Q: What does r2SCAN give for orthorhombic Ta4NiP (space group Pmc2_1)?
A: The work of adhesion to Cu(111) by r2SCAN is 3.38 J/m² and the wetting ratio with Cu(111) by r2SCAN is 1.08.

Task: estimate the r2SCAN result for Nb2CP MAX phase (partner: Cu(111)).
Answer: work of adhesion to Cu(111) by r2SCAN 1.43 J/m², wetting ratio with Cu(111) by r2SCAN 0.46 and energy of the interface with Cu(111) by r2SCAN 2.04 J/m²

Task: estimate the r2SCAN result for tetragonal Ta4NiAs (space group I422) (partner: Cu(111)).
Answer: work of adhesion to Cu(111) by r2SCAN 3.53 J/m² and wetting ratio with Cu(111) by r2SCAN 1.12

Q: What does r2SCAN give for TaV5C4 (space group C2/m)?
A: The work of adhesion to Cu(111) by r2SCAN is 2.30 J/m².

Task: estimate the r2SCAN result for Ta2Nb10SnC4P7 (space group P-6m2).
Answer: work of adhesion to Cu(111) by r2SCAN 3.55 J/m² and wetting ratio with Cu(111) by r2SCAN 1.13

Q: What does r2SCAN give for tetragonal NaTa6C6F2 (space group P-4m2) (partner: Cu(111))?
A: The work of adhesion to Cu(111) by r2SCAN is 0.28 J/m², the wetting ratio with Cu(111) by r2SCAN is 0.09 and the energy of the interface with Cu(111) by r2SCAN is 1.35 J/m².

Task: estimate the r2SCAN result for orthorhombic Ti11MoRe2Os2B16 (space group Pmm2) (partner: Cu(111)).
Answer: work of adhesion to Cu(111) by r2SCAN 3.37 J/m²